DFT results

formula; case; method; remark; 0 K thermochemical threshold energy [eV]
the gas-phase dissociative ionization e⁻ + SiCl3(NMe2) → SiCl2(NMe2) + Cl⁺ + 2 e⁻; -; CCSD(T)//ωB97X-D3(BJ); not checked against measurements; 17.64
gas-phase dissociative electron attachment e⁻ + VMe2 → VMe + CH3⁻; -; CCSD(T)//ωB97X-D3(BJ); not checked against measurements; 2.49
gas-phase dissociative ionization e⁻ + Se(SMe)2 → Se(SMe)⁺ + SMe + 2 e⁻; -; r2SCAN-D4//ωB97X-D3(BJ); not checked against measurements; 10.53
ionizing electron–Ta(OH)₃ collision in the gas phase that yields the Ta(OH)₂ cation, a neutral OH fragment and 2 free electrons; -; CCSD(T)//ωB97X-D3(BJ); "not checked against measurements; a ground state's spin is unsure"; 12.35
gas-phase dissociative ionization e⁻ + Mo(MeCp)2 → Mo(MeCp)⁺ + MeCp + 2 e⁻; -; B2GP-PLYP-D3(BJ)//ωB97X-D3(BJ); not checked against measurements; 11.19
gas-phase ion-pair formation e⁻ + AlMe3(OH2) → AlMe2(OH2)⁺ + CH3⁻ + e⁻; -; CCSD(T)//ωB97X-D3(BJ); not checked against measurements; 8.59
gas-phase dissociative electron attachment e⁻ + Te(SiMe3)Cl → TeCl + SiMe3⁻; -; B2GP-PLYP-D3(BJ)//ωB97X-D3(BJ); not checked against measurements; 2.12
the gas-phase dissociative ionization e⁻ + SnH2(PH3) → SnH2 + PH3⁺ + 2 e⁻; -; PBE0-D3(BJ)//ωB97X-D3(BJ); not checked against measurements; 10.44
the gas-phase dissociative ionization e⁻ + RuOBr2 → RuOBr + Br⁺ + 2 e⁻; -; PBE0-D3(BJ)//ωB97X-D3(BJ); "not checked against measurements; a ground state's spin is unsure"; 14.72
the gas-phase dissociative ionization e⁻ + GaMe2(OPh) → GaMe2⁺ + OPh + 2 e⁻; -; PBE0-D3(BJ)//ωB97X-D3(BJ); not checked against measurements; 9.24
the gas-phase dissociative ionization e⁻ + AlMe(CF3) → AlMe⁺ + CF3 + 2 e⁻; -; PBE0-D3(BJ)//ωB97X-D3(BJ); not checked against measurements; 9.51
gas-phase ion-pair formation e⁻ + TiCpMe3 → TiMe3⁺ + Cp⁻ + e⁻; -; B2GP-PLYP-D3(BJ)//ωB97X-D3(BJ); not checked against measurements; 9.05
reaction Rh(CO)₂(g) + e⁻ → Rh(CO)(g) + CO⁺(g) + 2e⁻; -; PBE0-D3(BJ)//ωB97X-D3(BJ); not checked against measurements; 15.64
dissociative electron attachment to gas-phase As(O)H yielding AsO⁻ + H; -; r2SCAN-D4//ωB97X-D3(BJ); not checked against measurements; 0.96
electron-impact cracking of NiBr(NH₂) gas to Ni(NH₂)⁺ + Br + 2e⁻; -; PBE0-D3(BJ)//ωB97X-D3(BJ); not checked against measurements; 11.23
gas-phase ion-pair dissociation e⁻ + CH₂(SiCl₃)₂ → SiCl₃CHSiCl₃⁺ (rearranged) + H⁻ + e⁻; parent molecule: bis(trichlorosilyl)methane; B2GP-PLYP-D3(BJ)//ωB97X-D3(BJ); not checked against measurements; 12.42
gas-phase electron-impact dissociative ionization CHF₃ + e⁻ → F⁺ + CHF₂ + 2e⁻; -; PBE0-D3(BJ)//ωB97X-D3(BJ); -; 22.71
gas-phase dissociative ionization e⁻ + PH2(OMe) → PH2 + OCH3⁺ (rearranged) + 2 e⁻; -; CCSD(T)//ωB97X-D3(BJ); not checked against measurements; 10.52
gas-phase dissociative electron attachment e⁻ + BBr3(NCMe) → BBr2(NCMe)⁻ + Br; NCMe: acetonitrile; r2SCAN-D4//ωB97X-D3(BJ); not checked against measurements; 1.18
gas-phase ion-pair formation e⁻ + HfH(iPr)3 → HfH(iPr)2⁺ (rearranged) + iPr⁻ + e⁻; -; B2GP-PLYP-D3(BJ)//ωB97X-D3(BJ); not checked against measurements; 8.89
gas-phase dissociative ionization e⁻ + GaMe(iBu) → GaMe + iBu⁺ (rearranged) + 2 e⁻; -; B2GP-PLYP-D3(BJ)//ωB97X-D3(BJ); not checked against measurements; 7.76
gas-phase ion-pair formation e⁻ + AlMe2(NH3) → AlMe2⁻ + NH3⁺ + e⁻; -; ωB97M-V//ωB97X-D3(BJ); not checked against measurements; 9.99
gas-phase ion-pair formation e⁻ + Hf(OMe)4(OH2) → Hf(OMe)4⁻ + H2O⁺ + e⁻; -; r2SCAN-D4//ωB97X-D3(BJ); not checked against measurements; 13.41
gas-phase ion-pair formation e⁻ + Si(O)MeF → Si(O)Me⁺ + F⁻ + e⁻; -; CCSD(T)//ωB97X-D3(BJ); not checked against measurements; 11.24
the gas-phase dissociative electron attachment e⁻ + MnBr(CO)3 → Mn(CO)3 + Br⁻; -; PBE0-D3(BJ)//ωB97X-D3(BJ); "not checked against measurements; the double hybrid and the other functionals disagree"; 0.10
the gas-phase dissociative ionization e⁻ + B(OMe)3 → B(OMe)2⁺ + OCH3 + 2 e⁻; -; ωB97M-V//ωB97X-D3(BJ); not checked against measurements; 11.66
the gas-phase dissociative ionization e⁻ + SMe → H2CS + H⁺ + 2 e⁻; parent molecule: methanethiyl radical; ωB97M-V//ωB97X-D3(BJ); not checked against measurements; 15.68
gas-phase dissociative ionization e⁻ + SiMe3(NCO) → SiMe3⁺ + NCO + 2 e⁻; -; CCSD(T)//ωB97X-D3(BJ); not checked against measurements; 11.65
gas-phase dissociative ionization e⁻ + InMe2(NEt2) → InMe(NEt2) + CH3⁺ + 2 e⁻; -; B2GP-PLYP-D3(BJ)//ωB97X-D3(BJ); not checked against measurements; 12.41
gas-phase dissociative ionization e⁻ + ZnMe(NHMe) → Zn(NHMe)⁺ + CH3 + 2 e⁻; -; B2GP-PLYP-D3(BJ)//ωB97X-D3(BJ); "not checked against measurements; a ground state's spin is unsure"; 10.81
gas-phase ion-pair formation e⁻ + MoEtCl4 → MoCl4⁻ + C2H5⁺ + e⁻; -; ωB97M-V//ωB97X-D3(BJ); "not checked against measurements; far from the other functionals"; 5.95
gas-phase dissociative electron attachment e⁻ + Bi(vinyl) → Bi⁻ + C2H3; -; B2GP-PLYP-D3(BJ)//ωB97X-D3(BJ); not checked against measurements; 1.12